We ran DFT-r2SCAN on ZrAlSr2S5 (Cmc2_1, No. 36) and found that its mean Bader charge (Sr) is 1.54 e, its mean Bader charge (Al) is 2.34 e, its mean Bader charge (Zr) is 1.95 e and its mean Bader charge (S) is -1.47 e. We ran DFT-r2SCAN on PdMgCaGe2 (I-4m2, No. 119) and found that its mean Bader charge (Ca) is 1.40 e, its mean Bader charge (Mg) is 1.58 e, its mean Bader charge (Pd) is -0.90 e and its mean Bader charge (Ge) is -1.04 e. We ran r²SCAN+rVV10 on AmFrPo2 (R-3m, No. 166) and found that its mean Bader charge (Fr) is 0.73 e, its mean Bader charge (Am) is 1.42 e and its mean Bader charge (Po) is -1.08 e. We ran DFT-r2SCAN on V2O5 (C2/m, No. 12) and found that its mean Bader charge (V) is 2.32 e and its mean Bader charge (O) is -0.93 e. We ran DFT-r2SCAN on CaAuAs (P63/mmc) and found that its mean Bader charge (Ca) is 1.48 e, its mean Bader charge (Au) is -0.74 e and its mean Bader charge (As) is -0.74 e. We ran DFT-r2SCAN on Pd2MgBa (Pmmn, No. 59) and found that its mean Bader charge (Ba) is 1.23 e, its mean Bader charge (Mg) is 1.43 e and its mean Bader charge (Pd) is -1.33 e. When C8H8AgN3O3 (P-1, No. 2) is calculated with r²SCAN+rVV10, the mean Bader charge (Ag) is 0.66 e, the mean Bader charge (C) is 0.36 e, the mean Bader charge (O) is -1.27 e, the mean Bader charge (N) is -0.54 e and the mean Bader charge (H) is 0.23 e. We ran DFT-r2SCAN on Al8Cr4Yb (I4/mmm, No. 139) and found that its mean Bader charge (Yb) is 1.35 e, its mean Bader charge (Cr) is -0.48 e and its mean Bader charge (Al) is 0.07 e. When Ta6BaCs2O3Br15 (P-31c, No. 163) is calculated with r²SCAN+rVV10, the mean Bader charge (Cs) is 0.86 e, the mean Bader charge (Ba) is 1.65 e, the mean Bader charge (Ta) is 1.57 e, the mean Bader charge (O) is -1.19 e and the mean Bader charge (Br) is -0.61 e. When Mg5BaSi3 (Cmcm, No. 63) is calculated with DFT-r2SCAN, the mean Bader charge (Ba) is 1.31 e, the mean Bader charge (Mg) is 1.52 e and the mean Bader charge (Si) is -2.96 e. We ran DFT-r2SCAN on Ti6SiN4 (Cmcm, No. 63) and found that its mean Bader charge (Ti) is 1.53 e, its mean Bader charge (Si) is -1.79 e and its mean Bader charge (N) is -1.84 e. When Cu2LiF5 (Cmcm, No. 63) is calculated with r²SCAN+U, the mean Bader charge (Li) is 0.92 e, the mean Bader charge (Cu) is 1.45 e and the mean Bader charge (F) is -0.76 e. We ran r²SCAN+rVV10 on TeSe2 (R-3m, No. 166) and found that its mean Bader charge (Te) is 0.90 e and its mean Bader charge (Se) is -0.45 e. When VScF7 (Cmcm, No. 63) is calculated with r²SCAN+U, the mean Bader charge (Sc) is 2.31 e, the mean Bader charge (V) is 2.47 e and the mean Bader charge (F) is -0.68 e. When Ag2HgGeTe4 (I-4) is calculated with r²SCAN+rVV10, the mean Bader charge (Ag) is 0.14 e, the mean Bader charge (Hg) is 0.15 e, the mean Bader charge (Ge) is 0.47 e and the mean Bader charge (Te) is -0.23 e. When alpha-AlNa3F6 is calculated with DFT-r2SCAN, the mean Bader charge (Na) is 0.91 e, the mean Bader charge (Al) is 2.63 e and the mean Bader charge (F) is -0.89 e. When IrRu2YB (P4/mmm, No. 123) is calculated with DFT-r2SCAN, the mean Bader charge (Y) is 1.72 e, the mean Bader charge (Ru) is -0.32 e, the mean Bader charge (Ir) is -0.88 e and the mean Bader charge (B) is -0.21 e. We ran r²SCAN+U on VCr2MnO8 (Cmmm, No. 65) and found that its mean Bader charge (Mn) is 2.04 e, its mean Bader charge (Cr) is 2.02 e, its mean Bader charge (V) is 2.40 e and its mean Bader charge (O) is -1.06 e. We ran r²SCAN+rVV10 on SnCdAg2S4 (Pm, No. 6) and found that its mean Bader charge (Ag) is 0.43 e, its mean Bader charge (Cd) is 0.92 e, its mean Bader charge (Sn) is 1.55 e and its mean Bader charge (S) is -0.83 e. We ran DFT-r2SCAN on PtYCa2Sr (P4/mmm, No. 123) and found that its mean Bader charge (Sr) is 0.77 e, its mean Bader charge (Ca) is 1.20 e, its mean Bader charge (Y) is 0.24 e and its mean Bader charge (Pt) is -3.41 e. When AcB2O4I (P-1, No. 2) is calculated with DFT-r2SCAN, the mean Bader charge (Ac) is 2.33 e, the mean Bader charge (B) is 2.42 e, the mean Bader charge (O) is -1.62 e and the mean Bader charge (I) is -0.69 e. When ordered MgTe0.75Se0.25 (P-4m2, No. 115) is calculated with r²SCAN+rVV10, the mean Bader charge (Mg) is 1.62 e, the mean Bader charge (Te) is -1.60 e and the mean Bader charge (Se) is -1.66 e. When MnLiRbSe2 (I-4m2, No. 119) is calculated with r²SCAN+rVV10, the mean Bader charge (Rb) is 0.81 e, the mean Bader charge (Li) is 0.87 e, the mean Bader charge (Mn) is 1.01 e and the mean Bader charge (Se) is -1.35 e. When PdK2S8O26 (P-1, No. 2) is calculated with DFT-r2SCAN, the mean Bader charge (K) is 0.93 e, the mean Bader charge (Pd) is 1.08 e, the mean Bader charge (S) is 3.90 e and the mean Bader charge (O) is -1.31 e. When PtRa2H6 (Cmce, No. 64) is calculated with DFT-r2SCAN, the mean Bader charge (Ra) is 1.52 e, the mean Bader charge (Pt) is -0.28 e and the mean Bader charge (H) is -0.46 e. We ran r²SCAN+U on Ce2RbBr7 (Cmmm, No. 65) and found that its mean Bader charge (Rb) is 0.92 e, its mean Bader charge (Ce) is 2.01 e and its mean Bader charge (Br) is -0.71 e. When Mo2NbB4 (Immm, No. 71) is calculated with DFT-r2SCAN, the mean Bader charge (Nb) is 1.47 e, the mean Bader charge (Mo) is 0.74 e and the mean Bader charge (B) is -0.73 e. When Rh2FeMg (P4/mmm, No. 123) is calculated with DFT-r2SCAN, the mean Bader charge (Mg) is 1.60 e, the mean Bader charge (Fe) is 0.60 e and the mean Bader charge (Rh) is -1.10 e. We ran DFT-r2SCAN on Cu2SrBaSe2F2 (P4mm, No. 99) and found that its mean Bader charge (Ba) is 1.55 e, its mean Bader charge (Sr) is 1.63 e, its mean Bader charge (Cu) is 0.34 e, its mean Bader charge (Se) is -1.07 e and its mean Bader charge (F) is -0.86 e. When BaAm2S4 (Pnma) is calculated with r²SCAN+rVV10, the mean Bader charge (Ba) is 1.47 e, the mean Bader charge (Am) is 1.75 e and the mean Bader charge (S) is -1.24 e. When InGeTe3 (P2_1/m, No. 11) is calculated with r²SCAN+rVV10, the mean Bader charge (In) is 0.79 e, the mean Bader charge (Ge) is 0.44 e and the mean Bader charge (Te) is -0.41 e. We ran DFT-r2SCAN on Ag2CoSc8 (Cm, No. 8) and found that its mean Bader charge (Sc) is 0.95 e, its mean Bader charge (Co) is -3.02 e and its mean Bader charge (Ag) is -2.30 e.